We ran r²SCAN+rVV10 on orthorhombic CuPrSe3Sr (Pnma, No. 62) and found that its modulus of rigidity (G) is 28.1 GPa, its Young's modulus E is 71.1 GPa, its Poisson ratio (ν) is 0.27, its mass per unit volume is 5.71 g/cc, its B is 49.8 GPa and its universal anisotropy is 0.54.
When orthorhombic Ni2Si3W (Pmc21, No. 26) is calculated with DFT-r2SCAN, the modulus of rigidity (G) is 117 GPa, the Young's modulus E is 293 GPa, the Poisson ratio (ν) is 0.26, the mass per unit volume is 8.33 g/cc, the B is 197 GPa and the universal anisotropy is 0.37.
We ran DFT-r2SCAN on orthorhombic In2Zr (Cmmm, No. 65) and found that its modulus of rigidity (G) is 49.5 GPa, its Young's modulus E is 125 GPa, its Poisson ratio (ν) is 0.27, its mass per unit volume is 8.01 g/cc, its B is 90.1 GPa and its universal anisotropy is 0.16.
We ran r²SCAN+rVV10 on triclinic C17H23NO4 (P1, No. 1) and found that its modulus of rigidity (G) is 7.5 GPa, its Young's modulus E is 19.4 GPa, its Poisson ratio (ν) is 0.28, its mass per unit volume is 1.42 g/cc, its B is 14.5 GPa and its universal anisotropy is 0.70.
We ran r²SCAN+rVV10 on CsCuSe4 (P212121) and found that its modulus of rigidity (G) is 12.1 GPa, its Young's modulus E is 30.0 GPa, its Poisson ratio (ν) is 0.24, its mass per unit volume is 4.95 g/cc, its B is 17.5 GPa and its universal anisotropy is 1.5.
When Y3AgIn5 (P-62m) is calculated with DFT-r2SCAN, the modulus of rigidity (G) is 31.7 GPa, the Young's modulus E is 82.4 GPa, the Poisson ratio (ν) is 0.30, the mass per unit volume is 7.09 g/cc, the B is 68.3 GPa and the universal anisotropy is 1.0.
When tetragonal GaInPd2Sr (P4/nmm, No. 129) is calculated with DFT-r2SCAN, the modulus of rigidity (G) is 21.6 GPa, the Young's modulus E is 59.5 GPa, the Poisson ratio (ν) is 0.38, the mass per unit volume is 7.51 g/cc, the B is 81.7 GPa and the universal anisotropy is 0.41.
We ran DFT-r2SCAN on tetragonal BaO7Sc2Sm2 (P42/mnm, No. 136) and found that its modulus of rigidity (G) is 78.6 GPa, its Young's modulus E is 200 GPa, its Poisson ratio (ν) is 0.28, its mass per unit volume is 6.32 g/cc, its B is 149 GPa and its universal anisotropy is 0.03.
We ran DFT-r2SCAN on monoclinic Mn2N8PtSr8 (C2/m, No. 12) and found that its modulus of rigidity (G) is 35.5 GPa, its Young's modulus E is 90.8 GPa, its Poisson ratio (ν) is 0.28, its mass per unit volume is 5.18 g/cc, its B is 67.7 GPa and its universal anisotropy is 0.21.
When monoclinic Al3Ca3Ga (C2/m, No. 12) is calculated with DFT-r2SCAN, the modulus of rigidity (G) is 26.9 GPa, the Young's modulus E is 67.3 GPa, the Poisson ratio (ν) is 0.25, the mass per unit volume is 2.53 g/cc, the B is 44.3 GPa and the universal anisotropy is 0.68.
When C6H14Cl2MnN2O4 (P21) is calculated with r²SCAN+rVV10, the modulus of rigidity (G) is 7.5 GPa, the Young's modulus E is 19.6 GPa, the Poisson ratio (ν) is 0.31, the mass per unit volume is 1.76 g/cc, the B is 16.3 GPa and the universal anisotropy is 0.53.
We ran r²SCAN+rVV10 on trigonal Cl6KMgRh (P312, No. 149) and found that its modulus of rigidity (G) is 11.3 GPa, its Young's modulus E is 29.3 GPa, its Poisson ratio (ν) is 0.30, its mass per unit volume is 2.71 g/cc, its B is 21.5 GPa and its universal anisotropy is 1.3.
When monoclinic NiPtSe4 (P2/m, No. 10) is calculated with r²SCAN+rVV10, the modulus of rigidity (G) is 30.0 GPa, the Young's modulus E is 76.3 GPa, the Poisson ratio (ν) is 0.27, the mass per unit volume is 8.10 g/cc, the B is 40.7 GPa and the universal anisotropy is 4.2.
We ran DFT-r2SCAN on tetragonal Ni2PtV (I-4m2, No. 119) and found that its modulus of rigidity (G) is 108 GPa, its Young's modulus E is 280 GPa, its Poisson ratio (ν) is 0.30, its mass per unit volume is 12.4 g/cc, its B is 239 GPa and its universal anisotropy is 0.88.
We ran r²SCAN+U on rhombohedral Cr3Mg3O8 (R-3m, No. 166) and found that its modulus of rigidity (G) is 81.8 GPa, its Young's modulus E is 213 GPa, its Poisson ratio (ν) is 0.30, its mass per unit volume is 4.09 g/cc, its B is 178 GPa and its universal anisotropy is 0.66.
We ran DFT-r2SCAN on tetragonal Ag4S5Sb (I4/m, No. 87) and found that its modulus of rigidity (G) is 24.1 GPa, its Young's modulus E is 65.1 GPa, its Poisson ratio (ν) is 0.35, its mass per unit volume is 6.14 g/cc, its B is 70.4 GPa and its universal anisotropy is 0.34.
When Ba5VN5 (C2/m) is calculated with r²SCAN+rVV10, the modulus of rigidity (G) is 14.1 GPa, the Young's modulus E is 37.0 GPa, the Poisson ratio (ν) is 0.31, the mass per unit volume is 4.90 g/cc, the B is 29.0 GPa and the universal anisotropy is 4.6.
We ran DFT-r2SCAN on orthorhombic DyFe4Si2 (Pnnm, No. 58) and found that its modulus of rigidity (G) is 76.1 GPa, its Young's modulus E is 193 GPa, its Poisson ratio (ν) is 0.27, its mass per unit volume is 7.40 g/cc, its B is 136 GPa and its universal anisotropy is 0.75.
We ran DFT-r2SCAN on tetragonal Sb3Ti2Zn (P-4m2, No. 115) and found that its modulus of rigidity (G) is 59.7 GPa, its Young's modulus E is 148 GPa, its Poisson ratio (ν) is 0.24, its mass per unit volume is 7.21 g/cc, its B is 93.5 GPa and its universal anisotropy is 0.24.
When hexagonal Fe3Sc2Si (P63/mmc, No. 194) is calculated with DFT-r2SCAN, the modulus of rigidity (G) is 89.6 GPa, the Young's modulus E is 217 GPa, the Poisson ratio (ν) is 0.21, the mass per unit volume is 5.45 g/cc, the B is 126 GPa and the universal anisotropy is 0.14.
When orthorhombic NiSc3Si2 (Pnma, No. 62) is calculated with DFT-r2SCAN, the modulus of rigidity (G) is 57.0 GPa, the Young's modulus E is 143 GPa, the Poisson ratio (ν) is 0.26, the mass per unit volume is 3.82 g/cc, the B is 94.6 GPa and the universal anisotropy is 0.81.
When monoclinic C2PSe3Y6 (C2/m, No. 12) is calculated with DFT-r2SCAN, the modulus of rigidity (G) is 67.1 GPa, the Young's modulus E is 163 GPa, the Poisson ratio (ν) is 0.22, the mass per unit volume is 5.36 g/cc, the B is 95.5 GPa and the universal anisotropy is 0.22.
We ran DFT-r2SCAN on cubic Cr4NbTa (F-43m, No. 216) and found that its modulus of rigidity (G) is 74.2 GPa, its Young's modulus E is 203 GPa, its Poisson ratio (ν) is 0.37, its mass per unit volume is 9.73 g/cc, its B is 252 GPa and its universal anisotropy is 0.18.
When orthorhombic F5ScSn (Immm, No. 71) is calculated with DFT-r2SCAN, the modulus of rigidity (G) is 21.6 GPa, the Young's modulus E is 58.6 GPa, the Poisson ratio (ν) is 0.36, the mass per unit volume is 3.55 g/cc, the B is 65.7 GPa and the universal anisotropy is 13.